DFT results

Compound, Space group, Functional, Remark, Highest-frequency Γ mode without LO–TO splitting [cm-1]
Ga3AlBP5, "R3m, rhombohedral", PET-OMat-S (machine-learned potential), without LO-TO splitting, 694
Nb2V3N5, "P-6m2, hexagonal", PET-OMat-S (machine-learned potential), without LO-TO splitting, 655
SrZnYTaO6, "F-43m, cubic", SevenNet-0 (machine-learned potential), without LO-TO splitting, 840
CdSbI, P21/m, r2SCAN+D3(BJ), doubtful; without LO-TO splitting, 193